DFT results

When Ti2GaN (P63/mmc) is calculated with DFT (r2SCAN), the mean atomic volume is 12.9 Å³/atom.

When the Sb_Si–Sb_Si pair in Si is calculated with DFT (r2SCAN), the (+/2+) level relative to the valence band maximum is 0.56 eV.

We ran r²SCAN with HSE06 band edges on the V_O defect in BaY4Si5O17 (P21/m, no. 11) (site 2a at 0 0 0) (remark: further charges may be stable) and found that its (0/2+) level relative to the valence band maximum is 3.91 eV and its (0/2+) level's depth below the conduction band minimum is 2.73 eV.

When a BaIrIn2(010) slab (Cmcm, no. 63) (outermost layer Ba, subsurface 2 In) is calculated with DFT (r2SCAN), the surface energy γ is 0.65 J/m2.